First-principles data

Compound  Theory  Remark  Result
the reaction CHCHCHCHCHO* + O* → CHCHCHCHCO* + OH* on Rh(111)  harmonic transition-state theory on rev-vdW-DF2  this method missed its lab check on barriers; a lower path, on which other bonds change too, may exist  base-10 logarithm of the per-site forward rate constant in s⁻¹ at 200 °C and unit coverages -2.7; base-10 logarithm of the per-site forward rate constant in s⁻¹ at 300 °C and unit coverages 0.2; base-10 logarithm of the per-site forward rate constant in s⁻¹ at 400 °C and unit coverages 2.2; log10 kb (s⁻¹ per site, unit coverages) at 300 °C -1.8
the reaction SiFI2* → SiI2* + F* on Si-terminated tetragonal MoSi2(112)  harmonic transition-state theory on rev-vdW-DF2  this method missed its lab check on barriers; only an estimate, as no saddle converged  decadic logarithm of the forward rate coefficient in s⁻¹ at 200 °C 7.6; decadic logarithm of the forward rate coefficient in s⁻¹ at 300 °C 8.5; decadic logarithm of the forward rate coefficient in s⁻¹ at 400 °C 9.1
reaction Ti(N(CH3)2)Cp(NH)* → Ti(N(CH3)2)CpN* + H* on N/Ti-terminated TiN(100)  harmonic transition-state theory on RPBE//rev-vdW-DF2  -  decadic logarithm of the forward rate coefficient in s⁻¹ at 200 °C -3.1; decadic logarithm of the forward rate coefficient in s⁻¹ at 300 °C -0.3; decadic logarithm of the forward rate coefficient in s⁻¹ at 400 °C 1.7; log10 kb (s⁻¹ per site, unit coverages) at 300 °C 6.5
CH3NCH(O)O(ads) → CH3N(ads) + HCOO(ads) on Cu(111)  harmonic transition-state theory on r2SCAN+rVV10//rev-vdW-DF2  the same calculation in rev-vdW-DF2 missed its lab check on barriers  decadic logarithm of the forward rate coefficient in s⁻¹ at 200 °C 8.9; decadic logarithm of the forward rate coefficient in s⁻¹ at 300 °C 9.7; decadic logarithm of the forward rate coefficient in s⁻¹ at 400 °C 10.2; log10 kb (s⁻¹ per site, unit coverages) at 300 °C -0.8
reaction Al(C2H5)(Cp)* → Al(Cp)* + C2H5* on Al/Rh-terminated RhAl(110)  harmonic transition-state theory on optB88-vdW//rev-vdW-DF2  the same calculation in rev-vdW-DF2 missed its lab check on barriers  decadic logarithm of the forward rate coefficient in s⁻¹ at 200 °C 4.0; decadic logarithm of the forward rate coefficient in s⁻¹ at 300 °C 5.7; decadic logarithm of the forward rate coefficient in s⁻¹ at 400 °C 6.9; log10 kb (s⁻¹ per site, unit coverages) at 300 °C 5.5
the reaction cyclo[CH2CH2CH2CH2CH]* → cyclo[CH2CH2CH2CHCH]* + H* on Si-terminated TiSi(210) (axes b < c < a)  harmonic transition-state theory on optB88-vdW//rev-vdW-DF2  the same calculation in rev-vdW-DF2 missed its lab check on barriers  decadic logarithm of the forward rate coefficient in s⁻¹ at 200 °C 8.4; decadic logarithm of the forward rate coefficient in s⁻¹ at 300 °C 9.2; decadic logarithm of the forward rate coefficient in s⁻¹ at 400 °C 9.8; log10 kb (s⁻¹ per site, unit coverages) at 300 °C 9.0
H elimination from adsorbed cyclo[CH2CH2CH2CH2CHCH] to adsorbed cyclo[CH2CH2CH2CHCHCH] plus adsorbed H on the Al-terminated RuAl(100) surface  harmonic transition-state theory on r2SCAN+rVV10//rev-vdW-DF2  the same calculation in rev-vdW-DF2 missed its lab check on barriers  decadic logarithm of the forward rate coefficient in s⁻¹ at 200 °C 5.3; decadic logarithm of the forward rate coefficient in s⁻¹ at 300 °C 6.7; decadic logarithm of the forward rate coefficient in s⁻¹ at 400 °C 7.7; log10 kb (s⁻¹ per site, unit coverages) at 300 °C 5.0; log10 of the reactive sticking coefficient at 300 °C -4.9
cleavage of hydrogen from surface-bound CH4, with CH3 and H both staying adsorbed, on Mo5Si3(110) terminated by silicon  harmonic transition-state theory on RPBE//rev-vdW-DF2  -  decadic logarithm of the forward rate coefficient in s⁻¹ at 200 °C -4.3; decadic logarithm of the forward rate coefficient in s⁻¹ at 300 °C -2.0; decadic logarithm of the forward rate coefficient in s⁻¹ at 400 °C -0.3; log10 kb (s⁻¹ per site, unit coverages) at 300 °C 1.6; log10 of the reactive sticking coefficient at 300 °C -15.0
H-transfer step from adsorbed N2H4 to the Ru(10-11) surface, N2H4* → NH2NH* + H*  harmonic transition-state theory on rev-vdW-DF2  this method missed its lab check on barriers  decadic logarithm of the forward rate coefficient in s⁻¹ at 200 °C 7.2; decadic logarithm of the forward rate coefficient in s⁻¹ at 300 °C 8.2; decadic logarithm of the forward rate coefficient in s⁻¹ at 400 °C 8.9; log10 kb (s⁻¹ per site, unit coverages) at 300 °C -0.3; log10 of the reactive sticking coefficient at 300 °C 0.0
breakdown of CHCHCHCCH already adsorbed on Al-terminated θ-CuAl2(001) into co-products CHCHCCH* and CH*  harmonic transition-state theory on optB88-vdW//rev-vdW-DF2  the same calculation in rev-vdW-DF2 missed its lab check on barriers  decadic logarithm of the forward rate coefficient in s⁻¹ at 200 °C 0.6; decadic logarithm of the forward rate coefficient in s⁻¹ at 300 °C 2.7; decadic logarithm of the forward rate coefficient in s⁻¹ at 400 °C 4.3; log10 kb (s⁻¹ per site, unit coverages) at 300 °C 2.1
the reaction H2O* + Cl* → HCl* + OH* on Ir(111)  harmonic transition-state theory on r2SCAN+rVV10//rev-vdW-DF2  the same calculation in rev-vdW-DF2 missed its lab check on barriers  base-10 logarithm of the per-site forward rate constant in s⁻¹ at 200 °C and unit coverages -3.2; base-10 logarithm of the per-site forward rate constant in s⁻¹ at 300 °C and unit coverages -0.3; base-10 logarithm of the per-site forward rate constant in s⁻¹ at 400 °C and unit coverages 1.7; log10 kb (s⁻¹ per site, unit coverages) at 300 °C 11.8
surface reaction CH2CHCHCCH2* → CH2CCHCCH2* + H* on the Si-terminated PtSi(011) surface (axes b < a < c)  harmonic transition-state theory on RPBE//rev-vdW-DF2  -  decadic logarithm of the forward rate coefficient in s⁻¹ at 200 °C -7.1; decadic logarithm of the forward rate coefficient in s⁻¹ at 300 °C -3.6; decadic logarithm of the forward rate coefficient in s⁻¹ at 400 °C -1.2; log10 kb (s⁻¹ per site, unit coverages) at 300 °C 2.4; log10 of the reactive sticking coefficient at 300 °C -5.5